{"formula": "HfF4(100) with a single extra HfF4 formula unit", "case": "added Hf atom (originally bonded to 6 F) carrying 2 OCH3 (the surface has 2 F fewer), 1.52 nm² cell", "xc": "r²SCAN+rVV10", "Hf Bader charge [e]": 2.82, "total Bader charge of the ligands [e]": -1.18, "outward displacement of the Hf atom [Å]": -0.41, "shortest hafnium–surface bond length [Å]": 2.00, "number of remaining Hf–surface bonds": 4}
{"formula": "chlorinated (-111) facet of m-HfO2 carrying 9.2 Cl per square nanometre", "case": "top Hf atom (originally bonded to 4 O and 3 Cl) carrying 4 CF3COO (the surface has 4 Cl fewer), 1.31 nm² cell", "xc": "r²SCAN+rVV10", "remark": "includes the strain of a crowded layer", "Hf Bader charge [e]": 2.75, "total Bader charge of the ligands [e]": -2.97, "outward displacement of the Hf atom [Å]": 2.50, "shortest hafnium–surface bond length [Å]": 2.07, "number of remaining Hf–surface bonds": 3}